DFT results

Compound & Space group & System & Theory & Remark & Result \\
\hline
NpAu2Ge2 & I4/mmm & - & PBEsol & not the ground state & calculated electronic band gap 0.00 eV \\
HfSi3C4 & Amm2 & Imm2 order with 42% unlike pairs & evGW0@r2SCAN & - & calculated electronic band gap 1.56 eV \\
Mg3Ru2In2 & R-3m & - & MACE-MPA-0 (machine-learned potential) & - & bulk modulus K 79 GPa \\
SnGaSiN$_3$ & Cc, no. 9 & - & r2SCAN & - & atomic volume 12.8 Å^3/atom \\
Pd$_5$PbAs & P4/mmm, no. 123 & using the Pd$_5$PbP cell parameters & r2SCAN & - & density of electronic states g(E) within roughly 0.2 eV on either side of the Fermi level 0.406 states/eV per atom \\
Ta$_4$CoNi$_3$Si$_4$ & Pmm2, no. 25 & - & HISS & - & density of electronic states g(E) within roughly 0.4 eV on either side of the Fermi level 0.290 states/eV per atom \\
SnMg$_2$S$_3$ & P3m1, no. 156 & - & LDA & - & effective mass of electrons 0.65 m_e \\
Fe$_3$Al$_2$Ge & P$\bar{3}$m1, no. 164 & using the Fe$_3$Al$_2$Si cell parameters & PBEsol+SOC & - & density of electronic states g(E) within roughly 0.2 eV on either side of the Fermi level 0.902 states/eV per atom; largest local spin magnetic moment μ$_{spin}$ 0.364 Bohr magnetons; largest single-atom μ$_{orb}$ (magnitude) 0.019 Bohr magnetons \\